Calculated properties

| formula | system | theory | remark | average Bader charge on the bonded Ge neighbours prior to recoil [e] |
|---|---|---|---|---|
| bare p(2×2) buckled-dimer (100) surface of germanium modified by adding 12.5 chlorine atoms per square nanometer | recoil ejection of Cl from the surface, topmost Cl, bonded to 1 surface Ge atom, initial velocity along the outward normal, 1.28 nm² supercell, T = 0 K | DFT (r2SCAN) | Bader's method divides the host's own bonds unreliably | 0.97 |